Relaxed structures from a DFT study of these cases:
- a single Ru adatom on θ-TaN(0001), with a full layer of NH in the places of the next N
- a 2-atom Ru cluster on θ-TaN(0001), with a full layer of NH in the places of the next N
- a 3-atom Ru cluster on θ-TaN(0001), with a full layer of NH in the places of the next N
- a 4-atom Ru cluster on θ-TaN(0001), with a full layer of NH in the places of the next N
- a 5-atom Ru cluster on θ-TaN(0001), with a full layer of NH in the places of the next N
- a 6-atom Ru cluster on θ-TaN(0001), with a full layer of NH in the places of the next N

They can include metastable forms and reference structures, such as a clean host or a free molecule. Learned potentials proposed many of the starting structures, and made any amorphous part.

A slab (H12N48Ru6Ta48), relaxed in PBEsol with the first 36 atoms held:
114
Lattice="10.1499 0 0 -5.0749 8.79 0 0 0 29.4" pbc="T T F"
Ta 0 0 2
Ta 5.075 0 2
Ta 2.537 1.465 2
Ta 7.612 1.465 2
Ta 0 2.93 2
Ta 5.075 2.93 2
Ta -2.538 4.395 2
Ta 2.537 4.395 2
Ta 0 5.86 2
Ta 5.075 5.86 2
Ta -2.538 7.325 2
Ta 2.537 7.325 2
N 3.383 0 3.44
N 8.458 0 3.44
N 0.846 1.465 3.44
N 5.921 1.465 3.44
N -1.692 2.93 3.44
N 3.383 2.93 3.44
N 0.846 4.395 3.44
N 5.921 4.395 3.44
N -1.692 5.86 3.44
N 3.383 5.86 3.44
N -4.229 7.325 3.44
N 0.846 7.325 3.44
Ta 0 0 4.88
Ta 5.075 0 4.88
Ta 2.537 1.465 4.88
Ta 7.612 1.465 4.88
Ta 0 2.93 4.88
Ta 5.075 2.93 4.88
Ta -2.538 4.395 4.88
Ta 2.537 4.395 4.88
Ta 0 5.86 4.88
Ta 5.075 5.86 4.88
Ta -2.538 7.325 4.88
Ta 2.537 7.325 4.88
N 0.843 1.463 6.308
N 5.923 1.464 6.311
N -1.692 2.929 6.311
N 3.382 2.933 6.308
N 0.844 4.4 6.315
N 5.923 4.396 6.308
N -1.688 5.859 6.316
N 3.38 5.864 6.316
N -4.229 7.325 6.313
N 0.847 7.323 6.317
N -1.691 8.787 6.311
N 3.383 8.786 6.316
Ta 2.536 1.462 7.739
Ta 5.076 2.93 7.741
Ta 7.614 1.462 7.755
Ta 0.002 2.93 7.751
Ta -2.534 4.396 7.756
Ta 2.535 4.397 7.755
Ta 0.003 5.865 7.776
Ta 5.073 5.858 7.754
Ta -2.536 7.323 7.757
Ta 2.535 7.325 7.777
Ta 0.001 8.789 7.755
Ta 5.072 8.786 7.758
N 3.385 0 9.135
N 5.921 1.468 9.14
N 3.379 2.924 9.14
N 0.847 1.458 9.156
N -1.689 2.93 9.164
N 0.841 4.4 9.174
N 5.928 4.391 9.158
N -1.681 5.856 9.179
N 3.38 5.862 9.177
N -4.227 7.327 9.169
N 0.84 7.341 9.21
N 3.389 8.775 9.18
Ta 5.054 0.064 10.613
Ta 2.523 1.492 10.593
Ta 7.658 1.466 10.62
Ta 0.01 2.926 10.599
Ta 5.053 2.943 10.599
Ta -2.513 4.383 10.614
Ta 2.533 4.396 10.637
Ta 5.076 5.849 10.604
Ta -2.551 7.298 10.629
Ta 5.071 8.767 10.624
Ta 0.02 5.842 10.68
Ta 2.548 7.296 10.684
N 3.371 2.949 11.806
N -1.762 8.785 11.819
N 6.034 1.646 11.878
N -1.653 2.936 11.854
N 0.831 4.335 11.874
N 5.966 4.374 11.911
N 3.441 5.839 11.868
N 5.896 7.296 11.87
N 8.426 0.001 11.991
N 0.852 1.398 11.968
N -1.706 5.843 11.973
N 1.082 6.895 12.352
H 0.358 2.008 12.647
H 5.826 4.852 12.829
H 8.964 0.039 12.867
Ru 6.429 0.076 12.894
H 8.446 2.937 12.877
H 0.787 4.318 12.897
H -2.03 5.433 12.86
H 3.52 5.786 12.887
H 5.879 7.263 12.897
Ru -0.753 7.557 12.933
H 1.487 6.228 13.027
Ru 2.298 0.575 13.314
Ru 5.7 2.75 13.434
Ru 3.35 2.76 13.697
Ru 4.599 0.745 14.403
H 4.67 3.92 14.418
H -1.969 8.282 14.448
H 6.019 1.881 14.896
